When Bi2SiO5 (space group Cmc21) is calculated with r2SCAN with HSE06 band edges, the p-type pinning energy E_pin(p) − E_VBM is 1.22 eV and the E_C − E_F at the n-type dopability limit is 0.71 eV. When rhombohedral O6 Pt1 Sr3 Zn1 (space group R-3c) is calculated with r2SCAN with HSE06 band edges (remark: only lower bounds), the p-type pinning energy E_pin(p) − E_VBM is -0.11 eV and the E_C − E_F at the n-type dopability limit is 1.97 eV. We ran r2SCAN with HSE06 band edges on tetragonal Ga3 Ru1 (space group P4_2/mnm) and found that its p-type pinning energy E_pin(p) − E_VBM is -0.50 eV and its E_C − E_F at the n-type dopability limit is -0.58 eV. When CaCo2O4 (space group Pnma) is calculated with r2SCAN with HSE06 band edges (remark: only lower bounds), the p-type pinning energy E_pin(p) − E_VBM is -0.96 eV and the E_C − E_F at the n-type dopability limit is 0.95 eV. When B-tantalum pentoxide is calculated with r2SCAN with HSE06 band edges, the p-type pinning energy E_pin(p) − E_VBM is 1.74 eV and the E_C − E_F at the n-type dopability limit is -0.47 eV. We ran r2SCAN with HSE06 band edges on orthorhombic strontium hafnate (space group Pnma) and found that its p-type pinning energy E_pin(p) − E_VBM is 0.97 eV and its E_C − E_F at the n-type dopability limit is 0.08 eV. When orthorhombic strontium hydroxide (space group Pnma) is calculated with r2SCAN with HSE06 band edges (remark: only lower bounds), the p-type pinning energy E_pin(p) − E_VBM is 1.66 eV and the E_C − E_F at the n-type dopability limit is 1.54 eV. When orthorhombic inverse perovskite Ca3SiO (space group Pnma) is calculated with r2SCAN with HSE06 band edges, the p-type pinning energy E_pin(p) − E_VBM is -0.81 eV and the E_C − E_F at the n-type dopability limit is -0.47 eV. When Sr4Se3S (space group R-3m) is calculated with r2SCAN+rVV10 with HSE06 band edges, the p-type pinning energy E_pin(p) − E_VBM is -0.48 eV and the E_C − E_F at the n-type dopability limit is -1.38 eV. We ran r2SCAN with HSE06 band edges on elpasolite Cs2NaScF6 (space group Fm-3m) (remark: only lower bounds) and found that its p-type pinning energy E_pin(p) − E_VBM is 0.48 eV and its E_C − E_F at the n-type dopability limit is 0.90 eV. When tetragonal Na1 Rb1 S1 (space group P4/nmm) is calculated with r2SCAN+rVV10 with HSE06 band edges (remark: only lower bounds), the p-type pinning energy E_pin(p) − E_VBM is -0.16 eV and the E_C − E_F at the n-type dopability limit is -0.23 eV. When trigonal Ge1 O6 Sr1 Te1 (space group P312) is calculated with r2SCAN with HSE06 band edges (remark: only lower bounds), the p-type pinning energy E_pin(p) − E_VBM is 1.77 eV.